We ran ωB97M-V/C-PCM//B3LYP-D4 on the H<sub>2</sub>F<sub>3</sub>⁻-induced splitting of the Si–N bond of the water-solvated silicon nitride cluster Si(NH<sub>2</sub>)<sub>3</sub>-NHSiH<sub>3</sub> (3 further explicit waters, etchant at 1 mol/L, associative path) (remark: this method missed its lab check; the change with temperature is unreliable; probably overstates the barrier, as another protonated group would leave first; ωB97M-V's Si-N barriers are far below those from measured etch rates) and found that its log10 of the Eyring rate per bond in s⁻¹ (80 °C, 1 mol/L of etchant) is 6.4.